Computed values

PBE+D3(BJ) gives the Cl_Se defect in trigonal VSe2 in P-3m1, no. 164 (1 out of 18) a mean density of states in a window of roughly ±0.4 eV centred on EF of 0.608 states/eV per atom, a spin polarisation in the vicinity of the Fermi level of 0.89 % and a max. atomic spin moment ms of 0.121 μB.

PBE+D3(BJ) predicts that orthorhombic TaW3Se8 in Pmm2, no. 25 has a mean density of states in a window of roughly ±0.4 eV centred on EF of 0.258 states/eV per atom.

r2SCAN gives the B_C defect (site 2 of 2) in trigonal Si2CGe in P3m1, no. 156 (with 25% boron) a mean density of states in a window of roughly ±0.4 eV centred on EF of 0.137 states/eV per atom.

rev-vdW-DF2 gives In substituting for Ge in YCo2Ge2 in I4/mmm (1 in 10) (remark: doubtful: the average over energy may be far from the value at the Fermi level itself, and can even change the other way) a mean density of states in a window of roughly ±0.4 eV centred on EF of 0.651 states/eV per atom.

PBE+D2 gives the I_Se defect (site 1 of 3) in trigonal NbMoSSe3 in P3m1, no. 156 (1 out of 12) a mean density of states in a window of roughly ±0.4 eV centred on EF of 0.352 states/eV per atom.

r2SCAN predicts that orthorhombic CrCS in Pmn2_1, no. 31 has a mean density of states in a window of roughly ±0.4 eV centred on EF of 0.583 states/eV per atom.

rSCAN gives the P_S defect in a sheet of Nb2CS2 (with 25% phosphorus) a mean density of states in a window of roughly ±0.4 eV centred on EF of 0.326 states/eV per atom.

PW91 gives monoclinic Ga5N2PSbAs in Cm, no. 8 (remark: doubtful) a mean density of states in a window of roughly ±0.4 eV centred on EF of 0.090 states/eV per atom.

r2SCAN gives the O_N defect (next to 4 Hf and 2 Ti) in tetragonal ordered Hf0.5Ti0.5N in P4/mmm, no. 123 (1 out of 16) a mean density of states in a window of roughly ±0.4 eV centred on EF of 0.398 states/eV per atom.

WC gives the neutral Ga_i defect in hexagonal Sc2GaBi3 in P-6m2, no. 187 (cell size N_atoms = 24) a mean density of states in a window of roughly ±0.4 eV centred on EF of 0.568 states/eV per atom.

r2SCAN+rVV10 predicts that the Sn_Zr defect in tetragonal Zr2N in P4_2/mnm, no. 136 (1 out of 16) has a mean density of states in a window of roughly ±0.4 eV centred on EF of 0.468 states/eV per atom.

optB86b-vdW predicts that vanadium incorporated on the W sublattice in tetragonal ordered W0.5Mo0.5GeSi in P4mm, no. 99 (1 out of 4) has a mean density of states in a window of roughly ±0.4 eV centred on EF of 0.232 states/eV per atom.

PBE predicts that the neutral Ni_Mn defect in tetragonal Li2MnNiO4 in I-4m2, no. 119 (cell size N_atoms = 32) has a mean density of states in a window of roughly ±0.4 eV centred on EF of 0.254 states/eV per atom, a spin polarisation in the vicinity of the Fermi level of 15.78 % and a max. atomic spin moment ms of 3.247 μB.

PBE predicts that the neutral Ti_Se defect (site 7 of 7) in monoclinic TiPt3SSe7 in Pm, no. 6 (cell size N_atoms = 24) has a mean density of states in a window of roughly ±0.4 eV centred on EF of 0.293 states/eV per atom.

optB88-vdW predicts that the neutral Ti_Ta defect in hexagonal TaTiSe4 in P-6m2, no. 187 (cell size N_atoms = 24) has a mean density of states in a window of roughly ±0.4 eV centred on EF of 0.555 states/eV per atom.

LDA predicts that Sn4S4SeTe3 in R3m has a mean density of states in a window of roughly ±0.4 eV centred on EF of 0.282 states/eV per atom.

optB88-vdW gives the S_N defect (next to 2 Nb and 4 Ta) in tetragonal Nb2TaCN2 in I4mm, no. 107 (1 out of 10) a mean density of states in a window of roughly ±0.4 eV centred on EF of 0.380 states/eV per atom.

LDA gives the Ni_Co defect in tetragonal LaCoCuSi2 in I-4m2, no. 119 (1 out of 5) a mean density of states in a window of roughly ±0.4 eV centred on EF of 0.650 states/eV per atom, a spin polarisation in the vicinity of the Fermi level of -21.73 %, a total spin magnetic moment of the cell of 3.002 μB and a max. atomic spin moment ms of 0.659 μB.

r2SCAN gives the Al_Ga defect (site 3 of 3) in orthorhombic Y2CoGa8 in Cmmm, no. 65 (1 out of 24) a mean density of states in a window of roughly ±0.4 eV centred on EF of 0.294 states/eV per atom.

r2SCAN predicts that tetragonal ReW2MoO12 in P4mm, no. 99 has a mean density of states in a window of roughly ±0.4 eV centred on EF of 0.131 states/eV per atom.

PBE predicts that trigonal TiCoNiSi6 in P3m1, no. 156 has a mean density of states in a window of roughly ±0.4 eV centred on EF of 0.296 states/eV per atom.

r2SCAN predicts that Pd2CdHg3Al2 in Pm has a mean density of states in a window of roughly ±0.4 eV centred on EF of 0.320 states/eV per atom.

r2SCAN predicts that Al substituting for In in LuAu2In in Fm-3m (1 in 8) has a mean density of states in a window of roughly ±0.4 eV centred on EF of 0.349 states/eV per atom.

PBE gives hexagonal AuCu3 in P-6m2, no. 187 a mean density of states in a window of roughly ±0.4 eV centred on EF of 0.300 states/eV per atom.